Calculated properties

Eu2GeN2O2 (space group P-3m1) / PBEsol / ρ 6.464 g/cm^3 / average nearest-neighbor distance 2.025 Å / a 3.777 Å / lattice constant c 9.078 Å / average Ge-site bond length (2 nearest neighbors) 1.691 Å
Ti2CoVSi2 (space group R3m) / r2SCAN / density of states N(E) averaged over approximately EF ± 0.2 eV 0.324 states/eV per atom / spin polarisation near the Fermi level -29.70 % / GH 82.80 GPa / E_Hill 209.9 GPa / elastic stiffness constant C11 287.8 GPa / elastic stiffness constant C12 115.3 GPa
Y4Ir7Ge6 (space group Im-3m) / LDA / density of states N(E) averaged over approximately EF ± 0.4 eV 0.390 states/eV per atom
Ni4PtAl3 (space group P4/mmm) / MS-B86bl (remark: doubtful: it includes the strain energy of another functional's geometry) / formation energy from the elements -0.64 eV/atom